DFT results

formula, system, functional, remark, result
SiBr adsorbed on the Mo (110) facet, -, r2SCAN+rVV10//rev-vdW-DF2, the same calculation in rev-vdW-DF2 missed its lab check, "energy of formation from SiH4(g), HBr(g) and H2(g) -2.65 eV"
single O2 molecule in an interstitial position in amorphous 1:3 In-Zn oxide, "at a site beside a void where it rests at charge 0 as a triplet O2 molecule, with O bonded to Zn at 2.36 Å, and O bonded to Zn at 2.31 Å, Fermi level at the conduction band minimum, against O2 gas", HSE06 (relaxed in HSE06), "a learned potential made the glass; not checked against measurements, and a related check on crystals missed; without dispersion; one site in one model", formation energy of the defect in the -1 charge state 1.44 eV; formation energy of the defect in the -2 charge state 0.87 eV
SiCl3 adsorbed on Ni/Si-terminated NiSi(010) (axes b < a < c), -, rev-vdW-DF2, this method missed its lab check, "energy of formation from HCl(g), SiH4(g) and H2(g) -3.47 eV"
Al(N(CH3)2)2Cp adsorbed on Al/Rh-terminated RhAl(110), -, RPBE//rev-vdW-DF2, "the same calculation in rev-vdW-DF2 missed its lab check; some starts fell apart, so it may be short-lived", "formation energy referenced to the free CpAl(N(CH3)2)2 molecule -0.30 eV; ΔE_form (ref. Al(s), CH4(g), NH3(g), H2(g)) 10.67 eV"